Computed values

We ran r2SCAN on In$_{2}$O$_{6}$Sr$_{3}$ [I4/mmm, #139] (remark: has imaginary modes; without LO-TO splitting) and found that its top optical phonon is 621 cm-1.
When Cs2Sn3Sb2S10 [P21/c] is calculated with r2SCAN+rVV10 (remark: without LO-TO splitting), the top optical phonon is 366 cm-1.
When vlodavetsite (Ca$_{2}$Al(SO$_{4}$)$_{2}$ClF$_{2}$·4H$_{2}$O) is calculated with r2SCAN (remark: without LO-TO splitting), the top optical phonon is 3499 cm-1.
We ran r2SCAN+rVV10 on CoK$_{6}$S$_{4}$ [P6$_{3}$mc, #186] (remark: without LO-TO splitting) and found that its top optical phonon is 270 cm-1.
We ran r2SCAN+rVV10 on Ca$_{2}$Sb$_{2}$Zn [Cmc2$_{1}$, #36] (remark: without LO-TO splitting) and found that its top optical phonon is 245 cm-1.
We ran r2SCAN+U on BaLiMnO$_{3}$ [Cmcm, #63] (remark: without LO-TO splitting) and found that its top optical phonon is 621 cm-1.
We ran PBEsol+U on AlRuO4 [P21/c] (remark: without LO-TO splitting) and found that its top optical phonon is 786 cm-1.
When pyr-iron(III) fluoride is calculated with r2SCAN+U (remark: without LO-TO splitting), the top optical phonon is 599 cm-1.
We ran r2SCAN+rVV10 on cubic BiRb$_{3}$ (remark: has imaginary modes; without LO-TO splitting) and found that its top optical phonon is 76 cm-1.
We ran r2SCAN on La3Pt4 [R-3] (remark: without LO-TO splitting) and found that its top optical phonon is 144 cm-1.
We ran r2SCAN on PrScO$_{3}$ (praseodymium scandate) [Pnma, #62] (remark: without LO-TO splitting) and found that its top optical phonon is 670 cm-1.
We ran r2SCAN on CuFNaO$_{4}$S [C2/c, #15] (remark: without LO-TO splitting) and found that its top optical phonon is 1191 cm-1.
When LiTi2(PO4)3 [R-3c] is calculated with r2SCAN (remark: without LO-TO splitting), the top optical phonon is 1217 cm-1.
When wolframite-type magnesium molybdate [P2/c, #13] is calculated with r2SCAN (remark: without LO-TO splitting), the top optical phonon is 903 cm-1.
When H$_{6}$MgSr$_{2}$ [P-3m1, #164] is calculated with r2SCAN (remark: has imaginary modes; without LO-TO splitting), the top optical phonon is 1323 cm-1.
We ran r2SCAN on K$_{3}$LaO$_{8}$P$_{2}$ [P2$_{1}$/m, #11] (remark: has imaginary modes; without LO-TO splitting) and found that its top optical phonon is 1102 cm-1.
When Ba2SrIrO6 [Fm-3m] is calculated with PBEsol+U (remark: without LO-TO splitting), the top optical phonon is 740 cm-1.
We ran r2SCAN+U on AlB$_{2}$FeO$_{6}$ [R-3, #148] (remark: without LO-TO splitting) and found that its top optical phonon is 1249 cm-1.
When calciotantite (CaO$_{11}$Ta$_{4}$) is calculated with r2SCAN (remark: without LO-TO splitting), the top optical phonon is 904 cm-1.
We ran r2SCAN on Sr4O3F2 [C2/m] (remark: without LO-TO splitting) and found that its top optical phonon is 413 cm-1.
When Nb5Te4 [I4/m] is calculated with r2SCAN (remark: has imaginary modes; without LO-TO splitting), the top optical phonon is 242 cm-1.
When Ca2MnF6 [P42/mnm] is calculated with r2SCAN+U (remark: without LO-TO splitting), the top optical phonon is 470 cm-1.
When BO$_{2}$SeY [Cmc2$_{1}$, #36] is calculated with r2SCAN (remark: without LO-TO splitting), the top optical phonon is 1496 cm-1.
We ran r2SCAN on Bi$_{6}$Cr$_{2}$O$_{15}$ [Ccc2, #37] (remark: without LO-TO splitting) and found that its top optical phonon is 968 cm-1.